First-principles data

We ran r2SCAN-D4//ωB97X-D3(BJ) on the reaction SiH2(PH3)(g) + e⁻ → SiH2⁻(g) + PH3(g) (remark: not checked against measurements) and found that its thermodynamic threshold (T = 0 K) is -0.13 eV.

We ran ωB97M-V//ωB97X-D3(BJ) on the gas-phase dissociative electron attachment e⁻ + Zr(CH2Ph)Cl3 → ZrCl3⁻ + CH2Ph (remark: not checked against measurements; a ground state's spin is unsure) and found that its thermodynamic threshold (T = 0 K) is 1.29 eV.

When the gas-phase dissociative electron attachment e⁻ + MgH(tBu) → MgH + tBu⁻ is calculated with CCSD(T)//ωB97X-D3(BJ) (remark: not checked against measurements), the thermodynamic threshold (T = 0 K) is 2.15 eV.

When the gas-phase dissociative electron attachment e⁻ + SOF → SO + F⁻ is calculated with CCSD(T)//ωB97X-D3(BJ) (remark: not checked against measurements), the thermodynamic threshold (T = 0 K) is 0.26 eV.

When the gas-phase DI channel e⁻ + CF3CF=CH2 → 2e⁻ + CF3CCH2 + F⁺ (parent molecule: 2,3,3,3-tetrafluoropropene) is calculated with ωB97M-V//ωB97X-D3(BJ), the thermodynamic threshold (T = 0 K) is 22.76 eV.

We ran CCSD(T)//ωB97X-D3(BJ) on the gas-phase electron-impact dissociative ionization Co(SiH3) + e⁻ → SiH3⁺ + Co + 2e⁻ (remark: not checked against measurements) and found that its thermodynamic threshold (T = 0 K) is 10.66 eV.

We ran B2GP-PLYP-D3(BJ)//ωB97X-D3(BJ) on electron-impact ion-pair formation from gas-phase Al(SiH3)2 yielding Al(SiH3)⁺ and SiH3⁻ (remark: not checked against measurements) and found that its thermodynamic threshold (T = 0 K) is 7.71 eV.

When the gas-phase dissociative electron attachment e⁻ + Si(nPr)F3 → Si(nPr)F2 + F⁻ is calculated with B2GP-PLYP-D3(BJ)//ωB97X-D3(BJ) (remark: not checked against measurements), the thermodynamic threshold (T = 0 K) is 3.64 eV.

When the gas-phase dissociative ionization e⁻ + Mo(CO)(PMe3) → Mo(CO) + PMe3⁺ + 2 e⁻ is calculated with ωB97M-V//ωB97X-D3(BJ) (remark: not checked against measurements), the thermodynamic threshold (T = 0 K) is 9.30 eV.

We ran PBE0-D3(BJ)//ωB97X-D3(BJ) on the gas-phase dissociative ionization e⁻ + SiH(NMe2)2 → Si(NMe2)2 + H⁺ + 2 e⁻ (remark: not checked against measurements) and found that its thermodynamic threshold (T = 0 K) is 15.56 eV.

We ran B2GP-PLYP-D3(BJ)//ωB97X-D3(BJ) on the gas-phase electron-impact dissociative ionization IrO2Br + e⁻ → O⁺ + IrOBr + 2e⁻ (remark: not checked against measurements) and found that its thermodynamic threshold (T = 0 K) is 18.86 eV.

We ran PBE0-D3(BJ)//ωB97X-D3(BJ) on the polar dissociation of an isolated Si2HCl5 molecule by electron impact to isomerized SiCl3SiHCl⁺ and Cl⁻ (parent molecule: pentachlorodisilane) (remark: not checked against measurements) and found that its thermodynamic threshold (T = 0 K) is 8.54 eV.

When the reaction ReI3(g) + e⁻ → ReI2⁻(g) + I(g) is calculated with B2GP-PLYP-D3(BJ)//ωB97X-D3(BJ) (remark: not checked against measurements), the thermodynamic threshold (T = 0 K) is -0.03 eV.

We ran PBE0-D3(BJ)//ωB97X-D3(BJ) on the gas-phase dissociative ionization e⁻ + AlMe(NH3) → AlMe⁺ + NH3 + 2 e⁻ (remark: not checked against measurements) and found that its thermodynamic threshold (T = 0 K) is 8.11 eV.

We ran CCSD(T)//ωB97X-D3(BJ) on WHCl3⁺ formation from gas-phase WHCl4 (e⁻ + WHCl4 → WHCl3⁺ + Cl + 2e⁻) (remark: not checked against measurements) and found that its thermodynamic threshold (T = 0 K) is 11.08 eV.

When the gas-phase dissociative electron attachment e⁻ + GeF(OH)3 → Ge(OH)3 + F⁻ is calculated with PBE0-D3(BJ)//ωB97X-D3(BJ) (remark: not checked against measurements), the thermodynamic threshold (T = 0 K) is 2.07 eV.